Computed values

1. Ca2MnIrO6 in C2/m: r2SCAN+U N_3d(EF) of Ca in states/(eV·Ca atom) 0.017, N_3d(EF) of Mn in states/(eV·Mn atom) 0.044, N_5d(EF) of Ir in states/(eV·Ir atom) 0.70, N_2p(EF) of O in states/(eV·O atom) 0.081
2. 1T-MnSe2: r2SCAN+rVV10 N_3d(EF) of Mn in states/(eV·Mn atom) 0.19, N_4p(EF) of Se in states/(eV·Se atom) 0.30
3. Fe3Ga in Pm-3n: r²SCAN N_3d(EF) of Fe in states/(eV·Fe atom) 0.54, N_4s(EF) of Ga in states/(eV·Ga atom) 0.073, N_4p(EF) of Ga in states/(eV·Ga atom) 0.26
4. Nb4AuB2S in P-6m2: r²SCAN N_4d(EF) of Nb in states/(eV·Nb atom) 0.71, N_5d(EF) of Au in states/(eV·Au atom) 0.14, N_2p(EF) of B in states/(eV·B atom) 0.093, N_3p(EF) of S in states/(eV·S atom) 0.070
5. CaZnSi2 in Cmcm: r²SCAN N_3d(EF) of Ca in states/(eV·Ca atom) 0.25, N_3d(EF) of Zn in states/(eV·Zn atom) 0.012, N_3p(EF) of Si in states/(eV·Si atom) 0.27
6. Sr2CaAg3Bi4 in P-4m2: r2SCAN+rVV10 N_4d(EF) of Sr in states/(eV·Sr atom) 0.095, N_3d(EF) of Ca in states/(eV·Ca atom) 0.040, N_4d(EF) of Ag in states/(eV·Ag atom) 0.026, N_6s(EF) of Bi in states/(eV·Bi atom) 0.025, N_6p(EF) of Bi in states/(eV·Bi atom) 0.20
7. HfRhIrAl in F-43m: r²SCAN N_5d(EF) of Hf in states/(eV·Hf atom) 0.37, N_4d(EF) of Rh in states/(eV·Rh atom) 1.08, N_5d(EF) of Ir in states/(eV·Ir atom) 0.61, N_3p(EF) of Al in states/(eV·Al atom) 0.28
8. La3Cu3Ga in Cmcm: r²SCAN N_5d(EF) of La in states/(eV·La atom) 1.17, N_4f(EF) of La in states/(eV·La atom) 0.13, N_3d(EF) of Cu in states/(eV·Cu atom) 0.099, N_4s(EF) of Ga in states/(eV·Ga atom) 0.045, N_4p(EF) of Ga in states/(eV·Ga atom) 0.68
9. PrCo12B6 in R-3m: r²SCAN N_5d(EF) of Pr in states/(eV·Pr atom) 0.30, N_3d(EF) of Co in states/(eV·Co atom) 0.68, N_2p(EF) of B in states/(eV·B atom) 0.16
10. Ni12Sn3Si in P4/mmm: r²SCAN N_3d(EF) of Ni in states/(eV·Ni atom) 0.48, N_5s(EF) of Sn in states/(eV·Sn atom) 0.004, N_5p(EF) of Sn in states/(eV·Sn atom) 0.075, N_3p(EF) of Si in states/(eV·Si atom) 0.076
11. Ba4AuSe3 in Pmmm: r2SCAN+rVV10 N_5d(EF) of Ba in states/(eV·Ba atom) 0.72, N_5d(EF) of Au in states/(eV·Au atom) 0.027, N_4p(EF) of Se in states/(eV·Se atom) 0.056
12. K2Ce2InS6 in C2/m: r2SCAN+rVV10 N_5d(EF) of Ce in states/(eV·Ce atom) 0.007, N_4f(EF) of Ce in states/(eV·Ce atom) 5.13, N_5s(EF) of In in states/(eV·In atom) 0.00, N_5p(EF) of In in states/(eV·In atom) 0.00, N_3p(EF) of S in states/(eV·S atom) 0.004
13. Na3LiU2Se6 in C2/m: r2SCAN+rVV10 N_6d(EF) of U in states/(eV·U atom) 0.059, N_5f(EF) of U in states/(eV·U atom) 0.91, N_4p(EF) of Se in states/(eV·Se atom) 0.044
14. Mg3GaAl in Immm: r²SCAN N_4s(EF) of Ga in states/(eV·Ga atom) 0.056, N_4p(EF) of Ga in states/(eV·Ga atom) 0.42, N_3p(EF) of Al in states/(eV·Al atom) 0.37
15. Zr6IrAu in I4/mmm: r²SCAN N_4d(EF) of Zr in states/(eV·Zr atom) 0.71, N_5d(EF) of Ir in states/(eV·Ir atom) 0.20, N_5d(EF) of Au in states/(eV·Au atom) 0.044
16. Ta3VRu2 in P4/mmm: r²SCAN N_5d(EF) of Ta in states/(eV·Ta atom) 0.33, N_3d(EF) of V in states/(eV·V atom) 0.84, N_4d(EF) of Ru in states/(eV·Ru atom) 0.34